Ag<sub>5</sub>Ca<sub>2</sub>Zn<sub>2</sub> (P4/mmm, tetragonal), Cd<sub>Zn</sub> center, site fraction 1/8; DFT-r2SCAN; substitution energy E<sub>sub</sub>: 0.16 eV
Ag<sub>4</sub>Ga<sub>4</sub>IMg<sub>4</sub>Se<sub>11</sub> (Cm, monoclinic); DFT-HSE06; computed maximum gap around the Fermi energy: 1.004 eV; computed energy of the lowest unoccupied state relative to the highest occupied state: 0.000 eV